DFT results

- (110)-oriented CrPdO4 surface (I4_1md), 8.9 Å film: HSE (remark: doubtful) electron affinity 6.63 eV
- AuTlS2 (P4/mbm), (100) surface, 7.4 Å film: r²SCAN+SOC calculated band gap 0.61 eV
- (110)-oriented BaSiF6 surface (Fm-3m), 15.1 Å film: HSE12+SOC calculated smallest direct gap 7.539 eV
- Nb2SnBaO8 (C2/m): HSE shortest distance between two atoms 1.770 Å
- RhPt (P4/nmm), neutral Rh-on-Pt antisite, 32-atom cell, Rh-rich: r²SCAN+SOC (remark: doubtful: it includes the strain energy of another functional's geometry) formation energy -0.05 eV
- Sr4Pt3P (Pmm2), Hf substituting for Sr (next to 4 P and 3 Pt), 1 in 16: r²SCAN substitution energy 0.99 eV
- CdMg2CaTeSe3 (Immm): GGA-PBEsol volume 23.8 Å³/atom
- orthorhombic CuSrO2, zirconium on the copper site, 1 in 8: HSE (remark: doubtful: the cells may differ in a second way, such as a distortion that only some of them made, so their differences needn't come from the stated change) density of states within about 0.4 eV of the Fermi level 0.120 states/eV per atom